an O vacancy in amorphous InGaZnO4, 168-atom sample no. 4; HSE06 (remark: a learned potential made the glass; not checked against measurements; the RPA puts such levels lower in energy); (+2/0) charge transition level below the conduction band minimum, between the most stable site of each charge state: -0.24 eV
α-cristobalite SiO2(101) with 4.9 single silanols per nm², reaction O-SiH(NMe2)2* + H2O → O-SiH(NMe2)(OH)* + HNMe2 (co-reactant's ligand exchange; following O-H* + SiH(NMe2)3 → O-SiH(NMe2)2* + HNMe2; the grafted Si is bonded to one O of the surface), 1.63 nm² cell; transition-state theory on rev-vdW-DF2//r2SCAN+rVV10 (remark: r2SCAN+rVV10 missed its lab check on barriers; a higher saddle may lie on the way); lg(r/s⁻¹) per free surface site, gas → TS, 1 Torr, 100 °C: -1.8; lg(r/s⁻¹) per free surface site, gas → TS, 1 Torr, 200 °C: -1.3; lg(r/s⁻¹) per free surface site, gas → TS, 1 Torr, 300 °C: -0.9; lg(r/s⁻¹) per free surface site, gas → TS, 1 Torr, 400 °C: -0.6; log10 of the rate constant in s⁻¹ from the adsorbed state at 100 °C: 0.8; log10 of the rate constant in s⁻¹ from the adsorbed state at 200 °C: 3.2
HfCp(NMe2)3 adsorbed on Mo(110), with half a layer of O in threefold hollows (2×1), coverage 0.89 per nm², intact; r2SCAN+rVV10 (remark: not checked against measurements; at best metastable, as a reacted form is lower in r2SCAN+rVV10); ΔE_ads (negative means binding): -2.00 eV
monoclinic HfO2 in P21/c, P on O's site, on the O site with 4 Hf neighbours at a mean 2.20 Å, net spin 1 μB at charge +4 and 0 μB at charge +3; DD-r2SCAN (remark: it has rearranged away from the named sites; one charge is never the lowest (negative U); such values missed their lab check); reorganization energy in charge state +4, from the optimized geometry of charge state +3: 0.98 eV; Huang-Rhys parameter for charge state +4, from the relaxed geometry of charge state +3: 26; accepting-mode phonon energy ħΩ for charge state +4, along the +4/+3 configuration coordinate: 31 meV; reorganization energy in charge state +3, from the optimized geometry of charge state +4: 1.00 eV; Huang-Rhys parameter for charge state +3, from the relaxed geometry of charge state +4: 27; accepting-mode phonon energy ħΩ for charge state +3, along the +4/+3 configuration coordinate: 30 meV
cyclo[C(C(CH₂)₂)CH(O)CHC(C)CHCH]_ad + O_ad → cyclo[C(C(CH)(CH₂))CH(O)CHC(C)CHCH]_ad + OH_ad on the (0001) surface of Ru; rev-vdW-DF2 (remark: not checked against measurements); reaction energy with each species adsorbed separately: 0.98 eV
hydroxylated alpha-phase Al₂O₃ (0001) with 15.3 × 10¹⁴ bridging OH groups per cm², Cl atom (in AlCl2; bonded to Al; accepting an H bond from O; one of 2 alike) of the adsorbed product of the step O-H* + AlCl3 → O-AlCl2* + HCl, adsorbate coverage of 0.73 per nm²; PBEsol ΔSCF on r2SCAN+rVV10 geometries (remark: not checked against measurements; the product may have lower forms); Cl 2p3/2 binding energy shift relative to Cl bonded to Al in gas-phase AlCl₃: -3.98 eV
H_i in a-In-Ga-Zn-O (In:Ga:Zn = 3:1:1); HSE06 (relaxed in HSE06) + transition-state theory with r2SCAN prefactors (remark: a learned potential made the glass; the activation energy is too high, to judge by measurements); inter-sample standard deviation of the diffusivity activation energy, charge state +1, between 100 and 400 °C: 0.13 eV
Si(100)-(2×1) surface made up of H–Si–Si–NH₂ dimers with all NH₂ groups on one side of the row, band of the scissor of NH2 bonded to Si (3 modes per cell) at the reacting site after the step N-H* + MoO2Cl2 → N-MoO2Cl* + HCl, in-plane cell area of 1.2 nm²; r2SCAN+rVV10 (remark: not checked against measurements; this method's intensities are noisy on Si and Ge, and weak ones by twofold or more; the product may have lower forms); IR band intensity per simulation cell (electric field along the surface normal): 28 km/mol
cubic ScAl₃ in Pm3̄m, random distribution of Al on the Sc sublattice, Sc-site fraction 23%, overall site fraction 5.8/100; PBEsol; typical dNN(Sc–Sc): 4.03 Å; typical interatomic distance from scandium to the closest aluminum atom: 2.86 Å; typical dNN(Al–Al): 2.84 Å
polar o-phase (Pca21) ZrO₂ (101) film with 8 layers of metal ions and vacuum on both sides, P ∥ c, 4 H₂O(ads) per face, 37 Å² cell; r2SCAN+rVV10 (remark: not checked against measurements; it may have no barrier to the lower form; only metastable); mean bond length in cation plane 1 from the P+ surface: 2.128 Å; mean bond length in cation plane 2 from the P+ surface: 2.134 Å; mean bond length in cation plane 3 from the P+ surface: 2.138 Å; mean bond length in cation plane 4 from the P+ surface: 2.129 Å; mean bond length in cation plane 5 from the P+ surface: 2.136 Å; mean bond length in cation plane 6 from the P+ surface: 2.131 Å
isolated Al atom on a suspended pristine InSe monolayer; r2SCAN+rVV10 (remark: this method missed its lab check; may not be converged); −ΔE_ads at the most stable site, relative to the free atom: 1.07 eV; ETS (through-sheet penetration, free atom = 0): -0.37 eV; lowest-energy-site energy with respect to bulk aluminum: 2.67 eV; relative energy of the pass-through transition state (zero: Al atom in its bulk): 3.36 eV